First-principles data

LAK on r2SCAN geometries predicts that an O atom (bonded to 1 Ga and 2 Zn; to 2 Ga and 1 Zn without the defect; 1.66 Å from the defect) at an O vacancy (charge +2; the missing O was bonded to 1 Ga and 2 Zn; nearest metals Ga at 1.8 Å, Zn at 2.1 Å, Zn at 2.2 Å, Ga at 3.2 Å and Zn at 3.5 Å) in amorphous gallium zinc oxide with an atomic Ga:Zn ratio of 1:1 (remark: such values missed their lab check; a learned potential made the glass) has a ¹⁷O NMR quadrupolar coupling parameter C_Q of 4.80 MHz.

r2SCAN predicts that an O atom (bonded to 1 In, 1 Ga and 2 Zn at 1.84 to 2.21 Å) in amorphous phase of In-Ga-Zn-O with 5:1:6 cation stoichiometry (defect-free, quenched sample 2) (remark: such values missed their lab check; a learned potential made the glass) has a ¹⁷O NMR quadrupolar coupling parameter C_Q of -2.88 MHz and an EFG asymmetry parameter η of 0.62.

HSE06 on r2SCAN geometries predicts that an O atom (of a hydroxyl; neighbours Ga at 2.00 Å (which has 5 O), Zn at 2.04 Å (5 O), In at 2.31 Å (5 O); H at 0.972 Å; 0.97 Å from the defect) at interstitial H (charge -1; as a hydroxyl; nearest metals Ga at 2.3 Å, Ga at 2.4 Å, Zn at 2.4 Å, In at 2.6 Å and Zn at 2.7 Å) in non-crystalline InGaZnO4 (remark: such values missed their lab check; a learned potential made the glass; it may ionize in a larger cell; metals trap two of the electrons, and in HSE06 such forms are almost never as stable as charge +1; includes a lasting rearrangement of the glass) has a ¹⁷O NMR quadrupolar coupling parameter C_Q of -6.59 MHz and an EFG asymmetry parameter η of 0.30.

r2SCAN gives an O atom (bonded to 4 In; 3.84 Å from the defect) at interstitial H (charge +1; as a hydroxyl; nearest metals In at 2.5 Å, In at 2.6 Å, In at 2.6 Å, In at 2.9 Å and In at 3.1 Å) in amorphous phase of In-Ga-Zn-O with 10:1:1 cation stoichiometry (remark: such values missed their lab check; a learned potential made the glass; the sign means little, as η is near 1) a ¹⁷O NMR quadrupolar coupling parameter C_Q of 2.28 MHz and an EFG asymmetry parameter η of 0.94.

r2SCAN with semicore states gives an O atom (bonded to 1 In and 3 Zn at 2.01 to 2.12 Å) in amorphous phase of In-Ga-Zn-O with 1:1:4 cation stoichiometry (defect-free, quenched sample 2) (remark: such values missed their lab check; a learned potential made the glass) a ¹⁷O NMR quadrupolar coupling parameter C_Q of 2.85 MHz.

r2SCAN predicts that an O atom (bonded to 3 In and 1 Zn; 3.38 Å from the defect) at interstitial H (charge -1; as a hydroxyl; nearest metals In at 2.5 Å, In at 2.7 Å, Ga at 2.8 Å, In at 2.8 Å and In at 2.9 Å) in amorphous phase of In-Ga-Zn-O with 2:2:1 cation stoichiometry (remark: such values missed their lab check; a learned potential made the glass; metals trap two of the electrons, and in HSE06 such forms are almost never as stable as charge +1) has a ¹⁷O NMR quadrupolar coupling parameter C_Q of -2.28 MHz and an EFG asymmetry parameter η of 0.34.

r2SCAN gives an O atom (bonded to 2 In and 2 Zn; 2.72 Å from the defect) at an O vacancy holding one H (charge -1; as H on metal; the missing O was bonded to 4 In; nearest metals In at 1.9 Å, In at 2.0 Å, In at 2.3 Å, In at 2.3 Å and Ga at 3.5 Å) in amorphous In-Ga-Zn oxide (In:Ga:Zn = 3:1:2) (remark: such values missed their lab check; a learned potential made the glass; metals trap two of the electrons, and in HSE06 such forms are almost never as stable as charge +1) a ¹⁷O NMR quadrupolar coupling parameter C_Q of -3.04 MHz and an EFG asymmetry parameter η of 0.09.

LAK on r2SCAN geometries gives an O atom (bonded to 4 In at 2.14 to 2.36 Å) in amorphous In2O3 (defect-free, quenched sample 1) (remark: such values missed their lab check; a learned potential made the glass) a ¹⁷O NMR quadrupolar coupling parameter C_Q of -2.40 MHz.

r2SCAN predicts that an O atom (bonded to 3 In and 1 Zn at 1.95 to 2.23 Å) in amorphous phase of In-Ga-Zn-O with 5:1:3 cation stoichiometry (defect-free, quenched sample 2) (remark: such values missed their lab check; a learned potential made the glass) has a ¹⁷O NMR quadrupolar coupling parameter C_Q of 2.04 MHz and an EFG asymmetry parameter η of 0.68.

r2SCAN predicts that an O atom (bonded to 2 In and 2 Zn; 3.03 Å from the defect) at an O vacancy holding one H (charge +1; as H on metal; the missing O was bonded to 1 In, 1 Ga and 2 Zn; nearest metals Zn at 1.9 Å, Zn at 2.0 Å, Ga at 2.9 Å, Ga at 3.0 Å and In at 3.7 Å) in amorphous In-Ga-Zn oxide (In:Ga:Zn = 4:2:3) (remark: such values missed their lab check; a learned potential made the glass; includes a lasting rearrangement of the glass) has a ¹⁷O NMR quadrupolar coupling parameter C_Q of 2.71 MHz and an EFG asymmetry parameter η of 0.56.

r2SCAN gives an O atom (bonded to 1 In and 3 Zn; 3.85 Å from the defect) at interstitial H (charge -1; as a hydroxyl; nearest metals Zn at 2.4 Å, Zn at 2.5 Å, Zn at 2.6 Å, Zn at 2.6 Å and Zn at 2.7 Å) in amorphous In-Zn oxide (In:Zn = 1:3) (remark: such values missed their lab check; a learned potential made the glass; it may ionize in a larger cell; metals trap two of the electrons, and in HSE06 such forms are almost never as stable as charge +1) a ¹⁷O NMR quadrupolar coupling parameter C_Q of -2.11 MHz and an EFG asymmetry parameter η of 0.75.

r2SCAN predicts that an O atom (bonded to 3 Ga and 1 Zn; to 3 Ga without the defect; 2.45 Å from the defect) at interstitial H (charge -1; as H on metal; nearest metals Ga at 1.7 Å, Ga at 1.8 Å, Ga at 3.2 Å, Ga at 3.3 Å and Ga at 3.6 Å) in amorphous Ga-Zn oxide (Ga:Zn = 2:1) (remark: such values missed their lab check; a learned potential made the glass; usually not the lowest form at this charge; includes a lasting rearrangement of the glass) has a ¹⁷O NMR quadrupolar coupling parameter C_Q of -2.51 MHz and an EFG asymmetry parameter η of 0.39.

r2SCAN predicts that an O atom (bonded to 3 Ga; 3.52 Å from the defect) at an O vacancy (charge 0; the missing O was bonded to 1 In, 2 Ga and 1 Zn; nearest metals Ga at 1.6 Å, In at 1.7 Å, Ga at 2.1 Å, Zn at 2.5 Å and Zn at 3.6 Å) in amorphous phase of In-Ga-Zn-O with 1:2:1 cation stoichiometry (remark: such values missed their lab check; a learned potential made the glass) has a ¹⁷O NMR quadrupolar coupling parameter C_Q of 5.59 MHz and an EFG asymmetry parameter η of 0.48.

r2SCAN predicts that an O atom (neighbours In at 2.11 Å (which has 5 O), In at 2.12 Å (5 O), In at 2.13 Å (6 O), Zn at 2.15 Å (4 O); 2.58 Å from the defect) at an O vacancy holding one H (charge +1; as H on metal; the missing O was bonded to 3 In and 1 Zn; nearest metals Zn at 1.9 Å, In at 2.1 Å, In at 2.2 Å, In at 2.4 Å and In at 3.6 Å) in amorphous phase of In-Ga-Zn-O with 4:1:1 cation stoichiometry (remark: such values missed their lab check; a learned potential made the glass) has a ¹⁷O NMR quadrupolar coupling parameter C_Q of 3.00 MHz and an EFG asymmetry parameter η of 0.58.

r2SCAN predicts that an O atom (bonded to 3 In and 1 Zn; 3.26 Å from the defect) at interstitial H (charge -1; as a hydroxyl; nearest metals In at 2.7 Å, In at 2.8 Å, In at 2.8 Å, In at 2.8 Å and In at 2.9 Å) in amorphous indium zinc oxide with an atomic In:Zn ratio of 5:1 (remark: such values missed their lab check; a learned potential made the glass; metals trap two of the electrons, and in HSE06 such forms are almost never as stable as charge +1; includes a lasting rearrangement of the glass) has a ¹⁷O NMR quadrupolar coupling parameter C_Q of 3.03 MHz and an EFG asymmetry parameter η of 0.55.

LAK on r2SCAN geometries predicts that an O atom (bonded to 1 In and 2 Ga; 3.32 Å from the defect) at interstitial H (charge +1; as a hydroxyl; nearest metals In at 2.7 Å, In at 2.7 Å, Ga at 2.8 Å, In at 2.8 Å and In at 2.9 Å) in amorphous indium gallium oxide with an atomic In:Ga ratio of 1:1 (remark: such values missed their lab check; a learned potential made the glass; includes a lasting rearrangement of the glass) has a ¹⁷O NMR quadrupolar coupling parameter C_Q of 4.13 MHz.

LAK on r2SCAN geometries predicts that an O atom (bonded to 1 In and 2 Ga; 2.94 Å from the defect) at an O vacancy (charge 0; the missing O was bonded to 1 In and 2 Ga; nearest metals Ga at 1.3 Å, Ga at 1.6 Å, In at 2.2 Å, In at 3.4 Å and Ga at 3.4 Å) in amorphous phase of In-Ga-Zn-O with 1:4:1 cation stoichiometry (remark: such values missed their lab check; a learned potential made the glass) has a ¹⁷O NMR quadrupolar coupling parameter C_Q of 3.96 MHz.

r2SCAN predicts that an O atom (of a hydroxyl; neighbours Ga at 2.04 Å (which has 5 O), Zn at 2.12 Å (4 O), Zn at 2.16 Å (4 O); H at 0.969 Å; 0.97 Å from the defect) at interstitial H (charge -1; as a hydroxyl; nearest metals Ga at 2.3 Å, Zn at 2.4 Å, Zn at 2.5 Å, Zn at 2.5 Å and In at 3.1 Å) in amorphous phase of In-Ga-Zn-O with 1:1:2 cation stoichiometry (remark: such values missed their lab check; a learned potential made the glass; it may ionize in a larger cell; metals trap two of the electrons, and in HSE06 such forms are almost never as stable as charge +1) has a ¹⁷O NMR quadrupolar coupling parameter C_Q of -5.87 MHz and an EFG asymmetry parameter η of 0.25.